| crystal | case | method | remark | E_des of the etch product [eV] |
|---|---|---|---|---|
| amorphous form of AlF₃ | reaction AlI3* → Al vacancy + AlI3(g) at a top Al atom (originally bonded to 5 F), in-plane supercell area: 1.39 nm2 | r2SCAN+rVV10 | not checked against measurements; a state may be metastable; one site of one small amorphous model | 2.54 |
| F-terminated α-Al₂O₃(0001) (15.3 F/nm²) | reaction Al(OiPr)* + 2 F* → Al vacancy + AlF2(OiPr)(g) at a top Al atom (originally bonded to 3 O and 3 F), in-plane supercell area: 1.37 nm2 | ωB97M-V//r2SCAN+rVV10 | not checked against measurements | 4.97 |